DFT results

Crystal, Space group, Case, Theory, Remark, Result
BiSb3SeTe5, -, sheet, DFT-LDA, doubtful, VBM depth below vacuum 5.24 eV
ScAuGa, P-6m2, "Hg substituting for Ga, 1 in 12", r2SCAN meta-GGA, doubtful, substitution energy E_sub 0.97 eV
(010)-oriented monoclinic GaAlBAs3 surface, "Cm, no. 8", d_slab = 5.6 Å, HLE17, -, conduction band minimum below the vacuum level 5.50 eV
(110)-oriented tetragonal Ti2MoFe surface, "P4/mmm, no. 123", d_slab = 6.4 Å, DFT (PBEsol), -, surface energy 2.66 J/m^2
Cu2ZnSnS4, I-42m, "Pb substituting for Zn, 1 in 4", r2SCAN meta-GGA, -, "unit-cell edge length a 5.508 Å; c 10.87 Å; doped-site bond distance d_avg, averaged over the 4 nearest neighbours 2.758 Å; change in cell volume per atom 4.003 %"
tetragonal HfTa2MoC4, "I-4m2, no. 119", -, rMS-RPBEl, -, density of states within about 0.4 eV of the Fermi energy 0.377 states/eV per atom
trigonal Ta2CSeTe, "P3m1, no. 156", "two-dimensional structure, layer count 1", r2SCAN+D3(BJ), doubtful, vacuum work function 5.08 eV
cubic Sc3SiC, "Pm-3m, no. 221", "neutral C vacancy, 35-atom host supercell", HISS, -, density of states within about 0.4 eV of the Fermi energy 0.508 states/eV per atom